Simulation summary

LDA predicts that the Pd (111) surface (4.5 Å film) has an average DOS within approximately ±0.2 eV of the Fermi level of 2.329 states/eV per atom.

PBEsol predicts that the thorium copper silicide ThCu2Si2 (#139) has an average DOS within approximately ±0.2 eV of the Fermi level of 0.302 states/eV per atom.

r2SCAN gives the (110) surface of CuSn4 intermetallic (#68) (5.6 Å film) an average DOS within approximately ±0.2 eV of the Fermi level of 0.389 states/eV per atom.

PBEsol predicts that a (11-20)-oriented film of cobalt nickel silicide CoNiSi4 (about 9 Å thick ({110} on the underlying cubic axes)) has an average DOS within approximately ±0.2 eV of the Fermi level of 0.392 states/eV per atom.

LDA (VWN) predicts that Al2Cu intermetallic (#12) has an average DOS within approximately ±0.2 eV of the Fermi level of 0.298 states/eV per atom.

revPBE gives a (001)-oriented film of Ru2Al3 intermetallic (about 14 Å thick, with Ge for the outermost Al) an average DOS within approximately ±0.2 eV of the Fermi level of 0.257 states/eV per atom.

RPBE predicts that the (110) surface of TiGeSi (F222) (6.4 Å film) has an average DOS within approximately ±0.2 eV of the Fermi level of 0.523 states/eV per atom.

PBEsol gives the ordered PtS0.5Te0.5 (010) surface (#11) (7.5 Å film) an average DOS within approximately ±0.2 eV of the Fermi level of 0.432 states/eV per atom.